Computed values

Ba_Hf-Vac_O in m-hafnium(IV) oxide (charge 0, on the O site with 3 Hf at 2.04 to 2.14 Å, atom: Ba with 8 O at 2.38 to 3.24 Å, part of the defect) was studied in HSE06 ΔSCF on r2SCAN geometries (remark: such values missed their lab check, which had only other elements), where its ΔEB(Ba 3d) relative to Ba_Hf (q = -2) equals 1.91 eV.